Computed values

We ran HSE06 on r²SCAN geometries on a Ga atom (bonded to 4 O; 3.72 Å from the defect) at interstitial H (charge +1; as a hydroxyl; nearest metals Ga at 2.2 Å, Ga at 2.4 Å, Ga at 2.6 Å, Ga at 3.1 Å and Zn at 3.3 Å) in amorphous Ga-Zn oxide (Ga:Zn = 2:1) (remark: such values missed their lab check; a learned potential made the glass) and found that its ⁷¹Ga quadrupole coupling constant (C_Q) is 25.3 MHz.

We ran HSE06 on r²SCAN geometries on a Ga atom (bonded to 4 O at 1.82 to 2.00 Å) in a-In-Ga-O (cation ratio In:Ga = 2:1) (pristine structure from quench run 6) (remark: such values missed their lab check; a learned potential made the glass) and found that its ⁷¹Ga quadrupole coupling constant (C_Q) is -33.3 MHz.

We ran HSE06 on r²SCAN geometries on a Ga atom (bonded to 6 O at 1.90 to 2.16 Å) in a-In-Ga-O (cation ratio In:Ga = 3:1) (pristine structure from quench run 6) (remark: such values missed their lab check; a learned potential made the glass) and found that its ⁷¹Ga quadrupole coupling constant (C_Q) is 13.2 MHz.

When a Ga atom (bonded to 4 O at 1.79 to 1.94 Å) in amorphous oxide with a metal composition of In:Ga:Zn = 5:1:3 (pristine structure from quench run 5) is calculated with HSE06 on r²SCAN geometries (remark: such values missed their lab check; a learned potential made the glass; the sign means little, as η is near 1), the ⁷¹Ga quadrupole coupling constant (C_Q) is -21.2 MHz.

We ran HSE06 on r²SCAN geometries on a Ga atom (bonded to 4 O; to 5 O without the defect; 2.55 Å from the defect) at an O vacancy holding one H (charge -1; as H on metal; the missing O was bonded to 3 Ga; nearest metals Ga at 1.9 Å, Ga at 1.9 Å, Ga at 2.0 Å, Ga at 2.6 Å and Ga at 3.2 Å) in amorphous Ga₂O₃ (remark: such values missed their lab check; a learned potential made the glass; metals trap two of the electrons) and found that its ⁷¹Ga quadrupole coupling constant (C_Q) is 14.4 MHz.

When a Ga atom (bonded to 4 O; 2.70 Å from the defect) at interstitial H (charge +1; as a hydroxyl; nearest metals Ga at 2.3 Å, Ga at 2.4 Å, Ga at 2.7 Å, Ga at 2.9 Å and Ga at 3.0 Å) in a-Ga-Zn-O (cation ratio Ga:Zn = 5:1) is calculated with r²SCAN (remark: such values missed their lab check; a learned potential made the glass; the sign means little, as η is near 1), the ⁷¹Ga quadrupole coupling constant (C_Q) is 12.4 MHz and the asymmetry η_Q of the quadrupole coupling tensor is 0.96.

When a Ga atom (bonded to 4 O; 3.32 Å from the defect) at interstitial H (charge +1; as a hydroxyl; nearest metals Ga at 2.4 Å, In at 2.8 Å, Ga at 2.8 Å, Ga at 3.0 Å and In at 3.1 Å) in amorphous In-Ga-Zn oxide (In:Ga:Zn = 1:4:1) is calculated with r²SCAN (remark: such values missed their lab check; a learned potential made the glass), the ⁷¹Ga quadrupole coupling constant (C_Q) is 20.2 MHz and the asymmetry η_Q of the quadrupole coupling tensor is 0.74.

We ran LAK on r²SCAN geometries on a Ga atom (with a share of the trapped electrons; neighbours O at 1.91, 1.94 and 1.95 Å; nearest metal Ga at 2.43 Å; 1.55 Å from the defect) at an O vacancy with one H 2.9 Å away (charge -1; as H on metal; the missing O was bonded to 4 Ga; the metals nearest to the vacant site are Ga at 1.4 Å, Ga at 1.5 Å, Ga at 2.4 Å, Ga at 3.5 Å and Ga at 3.8 Å) in a-In-Ga-O (cation ratio In:Ga = 1:5) (remark: such values missed their lab check; a learned potential made the glass; metals trap two of the electrons, and in HSE06 such forms are almost never as stable as charge +1) and found that its ⁷¹Ga quadrupole coupling constant (C_Q) is -26.6 MHz and its asymmetry η_Q of the quadrupole coupling tensor is 0.07.

We ran r²SCAN on a Ga atom (with a share of the trapped electrons; neighbours O at 1.87, 1.92 and 1.96 Å; nearest metal In at 3.07 Å; 1.59 Å from the defect) at an O vacancy (charge 0; the missing O was bonded to 2 In and 2 Ga; nearest metals Ga at 1.6 Å, In at 2.0 Å, In at 2.2 Å, Ga at 2.2 Å and Zn at 3.5 Å) in amorphous In-Ga-Zn oxide (In:Ga:Zn = 2:3:1) (remark: such values missed their lab check; a learned potential made the glass) and found that its ⁷¹Ga quadrupole coupling constant (C_Q) is 7.6 MHz and its asymmetry η_Q of the quadrupole coupling tensor is 0.66.

We ran LAK on r²SCAN geometries on a Ga atom (bonded to 4 O; 3.00 Å from the defect) at interstitial H (charge -1; as a hydroxyl; nearest metals Ga at 2.4 Å, Zn at 2.5 Å, Zn at 2.5 Å, Ga at 2.8 Å and Ga at 3.0 Å) in a-Ga-Zn-O (cation ratio Ga:Zn = 1:1) (remark: such values missed their lab check; a learned potential made the glass; metals trap two of the electrons) and found that its ⁷¹Ga quadrupole coupling constant (C_Q) is -14.0 MHz.

When a Ga atom (bonded to 4 O at 1.82 to 1.89 Å) (the lower in coupling of 2 such) in amorphous oxide with a metal composition of In:Ga:Zn = 2:1:3 (pristine structure from quench run 3) is calculated with r²SCAN (remark: such values missed their lab check; a learned potential made the glass), the ⁷¹Ga quadrupole coupling constant (C_Q) is -21.9 MHz and the asymmetry η_Q of the quadrupole coupling tensor is 0.88.

We ran r²SCAN on a Ga atom (bonded to 4 O; 3.52 Å from the defect) at an O vacancy (charge 0; the missing O was bonded to 1 In and 3 Ga; nearest metals Ga at 1.4 Å, In at 2.0 Å, Ga at 2.3 Å, Ga at 2.6 Å and Ga at 3.5 Å) in amorphous oxide with a metal composition of In:Ga:Zn = 1:2:1 (remark: such values missed their lab check; a learned potential made the glass) and found that its ⁷¹Ga quadrupole coupling constant (C_Q) is 10.3 MHz and its asymmetry η_Q of the quadrupole coupling tensor is 0.19.

When a Ga atom (bonded to 4 O; 3.49 Å from the defect) at interstitial H (charge -1; as H on metal; nearest metals Zn at 1.6 Å, Zn at 1.7 Å, Zn at 3.1 Å, Zn at 3.5 Å and Ga at 3.5 Å) in a-Ga-Zn-O (cation ratio Ga:Zn = 1:5) is calculated with HSE06 on r²SCAN geometries (remark: such values missed their lab check; a learned potential made the glass; usually not the lowest form at this charge; includes a lasting rearrangement of the glass), the ⁷¹Ga quadrupole coupling constant (C_Q) is -17.7 MHz.

We ran HSE06 on r²SCAN geometries on a Ga atom (bonded to 5 O; 3.78 Å from the defect) at an O vacancy holding one H (charge +1; as H on metal; the missing O was bonded to 2 In and 2 Ga; nearest metals Ga at 1.6 Å, In at 2.2 Å, In at 2.3 Å, Ga at 2.6 Å and Ga at 3.6 Å) in amorphous In-Ga oxide (In:Ga = 1:1) (remark: such values missed their lab check; a learned potential made the glass) and found that its ⁷¹Ga quadrupole coupling constant (C_Q) is -16.4 MHz.

When a Ga atom (bonded to 4 O; 3.50 Å from the defect) (the higher in coupling of 2 such) at an O vacancy holding two H (charge +2; as one H on metal and a hydroxyl; the missing O was bonded to 2 In and 1 Ga; nearest metals Ga at 1.9 Å, In at 2.7 Å, Ga at 3.0 Å, Ga at 3.2 Å and In at 3.4 Å) in a-In-Ga-O (cation ratio In:Ga = 1:2) is calculated with r²SCAN (remark: such values missed their lab check; a learned potential made the glass), the ⁷¹Ga quadrupole coupling constant (C_Q) is 17.9 MHz and the asymmetry η_Q of the quadrupole coupling tensor is 0.89.

When a Ga atom (bonded to 4 O; to 5 O without the defect; 3.90 Å from the defect) at an O vacancy holding one H (charge -1; as H on metal; the missing O was bonded to 2 In and 2 Ga; nearest metals Ga at 1.7 Å, Ga at 1.9 Å, In at 2.9 Å, In at 3.4 Å and In at 3.4 Å) in amorphous oxide with a metal composition of In:Ga:Zn = 3:2:1 is calculated with LAK on r²SCAN geometries (remark: such values missed their lab check; a learned potential made the glass; it may ionize in a larger cell; metals trap two of the electrons, and in HSE06 such forms are almost never as stable as charge +1; includes a lasting rearrangement of the glass), the ⁷¹Ga quadrupole coupling constant (C_Q) is 22.4 MHz.